Within PBE+D3(BJ), ordered Mg0.5Zn0.5Se(10-10) [P6_3mc] (10.8 Å thick) (remark: doubtful: it includes the strain energy of another functional's geometry) is found to have an E_surf of 0.67 J m⁻². The (11-20) surface of Pb3Si5 [R3m] (10.7 Å film) was studied in MACE-MPA-0 (machine-learned potential), where its E_surf equals 0.51 J m⁻². Cd2PCl(11-20) [R3m] (10.8 Å thick) was studied in SevenNet-l3i5 (machine-learned potential), where its E_surf equals 0.20 J m⁻². Within DFT (r2SCAN), Ge6SiC(11-20) [P3m1] (5.7 Å thick) (remark: doubtful: it includes the strain energy of another functional's geometry) is found to have an E_surf of 0.88 J m⁻². silicon dioxide(100) [P2_1] (4.4 Å thick) was studied in DFT (PBE), where its E_surf equals 0.51 J m⁻². Experimentally, SiO2 (phase not stated) has a mean surface energy of 0.2577 J/m² (powder, filler surface in air, sum of dispersion and polar components, gravimetric wetting measurement). orthorhombic perovskite calcium zirconium oxide(100) (11.6 Å thick) was studied in rigid-ion Morse (force field), where its E_surf equals 2.06 J m⁻². Within DFT (r2SCAN), the (110) surface of LiRuIn2 [Fm-3m] (11.4 Å film) (remark: doubtful: it includes the strain energy of another functional's geometry) is found to have an E_surf of 1.01 J m⁻². ordered Mg0.6Zn0.4O(100) [C2/m] (8.6 Å thick) was studied in DFT (r2SCAN), where its E_surf equals 2.87 J m⁻². Within DFT (PBE), the (100) surface of MnFeCo [Fmm2] (4.1 Å film) (remark: doubtful: it includes the strain energy of another functional's geometry) is found to have an E_surf of 2.48 J m⁻². Within rigid-ion Morse (force field), the (100) surface of ZrO2 [P42/nmc] (7.2 Å film) (remark: doubtful) is found to have an E_surf of 2.43 J m⁻². Measurements on ZrO2 (tetragonal, P42/nmc) find a mean surface energy of 0.9 J/m² (powder, nanostructure, surface enthalpy, nanocrystalline, area from XRD crystallite size, oxide melt solution calorimetry). TiBrCl(100) [P4/nmm] (6.9 Å thick) was studied in PET-OMat-S+D3(BJ) (machine-learned potential), where its E_surf equals 0.41 J m⁻². Within DFT (PBEsol), a (001)-oriented surface of Na4IrO4 (sodium iridium oxide) [I4/m] (4.7 Å thick) is found to have an E_surf of 0.50 J m⁻². Nb2CN(100) [Imm2] (6.0 Å thick) was studied in DFT (PBEsol), where its E_surf equals 3.23 J m⁻². The (010) surface of TaNbAsP [Imm2] (6.8 Å film) was studied in DFT (PBEsol), where its E_surf equals 2.72 J m⁻². Within SevenNet-0 (machine-learned potential), pyrite iridium dioxide(001) (9.7 Å thick) is found to have an E_surf of 1.04 J m⁻². Within DFT (LDA), intermetallic RuCuAl4(101) [P4/mmm] (13.4 Å thick) (remark: doubtful: it includes the strain energy of another functional's geometry) is found to have an E_surf of 1.42 J m⁻².